We ran r2SCAN ΔSCF on r2SCAN+rVV10 geometries on a surface Pd atom (bonded to 9 Pd, and to C of the adsorbate; 0.2 Å above the adsorbate-free surface's top heavy atom; one of 5 alike) beside reacted Mo(CO)6 (split into C5MoO5 (on Pd) and CO (on Pd)) on clean Pd(111) (coverage 0.95 per nm²) (remark: its lab check passed, but had no case like this; other products may be lower) and found that its core-level Pd 3d5/2 binding energy (from the Fermi level, calibrated to one measured line) is 335.63 eV, its core-level Pd 3d5/2 binding-energy shift (relative to the substrate's own line) is 0.54 eV, its initial-state part of the Pd 3d5/2 shift (relative to the substrate's own line) is 0.10 eV and its final-state (screening) part of the Pd 3d5/2 shift (relative to the substrate's own line) is 0.44 eV.